At the r2SCAN+rVV10 level, Si₂Cl₆ adsorbed on a bare AlN(101̄0) slab (intact molecule, surface coverage 1.08 nm^-2) (remark: at best metastable, as a reacted form is lower in r2SCAN+rVV10) shows an adsorption-induced deformation energy of the surface of 0.08 eV, an adsorbate contribution to the deformation energy of 0.35 eV, an adsorbate-surface interaction energy relative to the deformed fragments of -1.51 eV and a nonlocal dispersion component of E_ads of -0.58 eV. At the r2SCAN+rVV10 level, NO adsorbed on chlorinated m-HfO₂(1̄11) (2.3 nm⁻² terminal Cl, 6.9 nm⁻² bridging Cl) (intact molecule, surface coverage 0.76 nm^-2) shows an adsorption-induced deformation energy of the surface of 0.01 eV, an adsorbate contribution to the deformation energy of 0.00 eV, an adsorbate-surface interaction energy relative to the deformed fragments of -0.20 eV, a nonlocal dispersion component of E_ads of -0.10 eV, a ΔZPE_ads of 0.02 eV and a maximum adsorbate vibrational wavenumber (harmonic approximation) of 1941 cm-1.